Calculated properties

formula	symmetry	system	functional	remark	result
fluorine-terminated m-ZrO2(-111) with a F surface density of 18.0 nm⁻²	-	reaction Zr(hfac)3* + F* + Hhfac(g) → Zr(hfac)4* + HF(g) at a top Zr atom (originally bonded to 6 F; already out on the surface, 6.4 Å from its lattice site), 1.33 nm² supercell with the surface rebuilt	RPBE//r2SCAN+rVV10	not checked against measurements; crowded by its periodic images; the last uptake includes an O atom's return to its site; the surface has many rebuilt forms, and lower ones may exist; the surface is metastable, as it has a lower form	ligand-uptake reaction energy 1.87 eV
vapor-phase oxidative addition (OA) step Pt(CH3)2 + PH3 → PtH(CH3)2(PH2)	-	-	ωB97M-V//ωB97X-D3(BJ)	this method missed its lab check on transition metals' reaction enthalpies; a species has a lower, rearranged form; strong spin-orbit coupling is left out; a species is a high-lying triplet, not what would really form	enthalpy of reaction at 298 K 71.8 kJ mol⁻¹; molar Gibbs energy change on reaction at 100 °C and a pressure of 1 bar 119.0 kJ mol⁻¹; molar Gibbs energy change on reaction at 200 °C and a pressure of 1 bar 131.5 kJ mol⁻¹; molar Gibbs energy change on reaction at 300 °C and a pressure of 1 bar 143.7 kJ mol⁻¹; molar Gibbs energy change on reaction at 400 °C and a pressure of 1 bar 155.6 kJ mol⁻¹
monoclinic ZrO2	P21/c	Ga on Zr's site next to Ti on Zr's site, charge 0, spin 1/2, about C1 symmetry, nucleus: Zr with 7 O at 2.05 to 2.23 Å, 2.15 Å from the atom with the most spin	HSE06	hardly checked against measurements for such a metal; a lower, rearranged state exists; the isotropic part lacks core polarization	axial hyperfine parameter b of ⁹¹Zr (defined by A∥ = a + 2b) 0.26 MHz
a single Ru adatom on monolayer 1T-HfSe2	-	-	HSE06+D3(BJ)//r2SCAN+rVV10	the same calculation in r2SCAN+rVV10 missed its lab check on metal adatoms	adsorption energy referenced to the isolated gas-phase atom (negative if bound) -4.094 eV
monoclinic InGaZnO4	P2/m	pair made of a F interstitial and Hf incorporated on the In sublattice, cation-ordered structure, In site coordinated by 6 O, average distance 2.19 Å, total magnetic moment 1 μB for q = +1 and 0 μB for q = 0, metastable configuration for q = 0	DD-r2SCAN	such values missed their lab check	vertical emission energy for radiative electron capture at charge state +1 0.38 eV; vertical optical transition energy for electron ionization at q = 0 3.69 eV; vertical PL energy, valence band hole captured by the defect at q = 0 0.40 eV; vertical excitation energy from the VBM to the defect level, initial charge state +1 3.71 eV
the reaction Si3H8* → SiH3SiH2* + SiH3* on Si-terminated TaSi2(10-12) precovered with 3.9 N(CH3)2 per nm²	-	1.53 nm² cell	r2SCAN+rVV10//rev-vdW-DF2	the same calculation in rev-vdW-DF2 missed its lab check on clean surfaces' barriers; an adsorbed state may be short-lived; it may split as it lands; the surface itself rearranges; the layer rearranges into a higher form than its reference, and a lower one may exist; only an estimate, as no saddle converged	forward barrier Ea,fwd, referenced to the adsorbed reactant 0.90 eV
Al2O3 on GaN(0001)	-	O atom (bonded to 3 Al at 1.72 to 1.91 Å; 4.0 Å from the defect's centre; 3.4 Å into the amorphous Al2O3 from the interface at the N face (000-1) of GaN) at interstitial H (charge -1; 5.2 Å into the amorphous Al2O3 from the interface at the Ga face (0001) of GaN) in a stack	HSE06 ΔSCF	atoms' shifts narrowly missed their lab check; one small model of the interface; the glass has partly ordered; atoms move off their sites	O 1s XPS peak shift toward higher binding energy from the average position inside the amorphous Al2O3 before the defect is introduced -1.00 eV
hexagonal Ti5Si3	P6_3/mcm	diffusion of interstitial Ga	RPBE on r2SCAN geometries	not checked against measurements	migration energy along [001] 1.96 eV; upper-bound activation energy for migration in three dimensions 4.39 eV; solution energy at the highest saddle point, relative to bulk Ga 2.48 eV; energy of the true interstitial relative to the lowest-energy configuration, in which it occupies a host site 0.23 eV; direct interstitial hopping barrier (no intermediate substitutional configuration) 1.73 eV
amorphous oxide with a metal composition of In:Ga:Zn = 2:1:3	-	O atom (neighbours Zn at 1.98 Å (which has 4 O), Ga at 2.05 Å (4 O), In at 2.12 Å (6 O), Zn at 2.13 Å (5 O); 2.41 Å from the defect) at interstitial H (charge -1; as H on metal; nearest metals Ga at 1.6 Å, In at 1.9 Å, Zn at 2.7 Å, Zn at 3.0 Å and Ga at 3.2 Å)	LAK ΔSCF on r2SCAN geometries	not checked against measurements; a learned potential made the glass; usually not the lowest form at this charge; without the cell's charged background, about 0.2 eV higher per unit of positive charge	ΔBE(O 1s) relative to the O mean in the defect-free film -0.82 eV
gaseous P(SMe)3⁺	-	doublet, cation of: tris(methanethiolato)phosphine	ωB97X-D3(BJ)	-	ZPVE 3.280 eV
amorphous oxide with a metal composition of In:Ga:Zn = 1:2:1	-	Ga atom (with a share of the trapped electrons; neighbours O at 1.89, 1.94 and 1.95 Å; nearest metal In at 2.81 Å; 1.81 Å from the defect) at an O vacancy with one H 3.9 Å away (charge -1; as H on metal; the missing O was bonded to 1 In, 2 Ga and 1 Zn; the metals nearest to the vacant site are Ga at 1.8 Å, In at 2.0 Å, In at 2.2 Å, Zn at 2.5 Å and In at 3.2 Å)	HSE06 on r2SCAN geometries	such values missed their lab check; a learned potential made the glass; the structure isn't a minimum in HSE06; metals trap two of the electrons, and in HSE06 such forms are almost never as stable as charge +1	C_Q (e²qQ/h) of ⁷¹Ga -18.8 MHz; asymmetry parameter of the nuclear quadrupole interaction 0.55
Ge4SeS3	P-1	Bi on Se's site, an ordered alloy	G0W0 from r2SCAN + r2SCAN+rVV10 relaxation energies	spin-orbit coupling matters here, and is left out; not converged with the cell's size; not checked against measurements	ε(0/-) − Ev 0.63 eV